Calculated properties

compound & symmetry & system & theory & remark & result \\
\hline
Ir atom inserted into amorphous SrTiO3 & - & charge -1, Fermi level at the gap centre, ⟨lowest-energy site⟩ averaged over the simulation cells & DD-PBE0 on r2SCAN geometries & not checked against measurements; a learned potential made the glass & solution energy (against a free Ir atom) -2.46 eV \\
ZrB2 & #191 & vanadium dopant on a zirconium site, chemical potentials bounded by the elemental phases or spontaneous vacancy formation, competing compounds not considered & PBEsol on r2SCAN geometries & not checked against measurements; may not be converged with the cell's size & solution energy (Zr-rich, V from bulk V) 1.90 eV; solution energy (B-rich, V from bulk V) -1.34 eV \\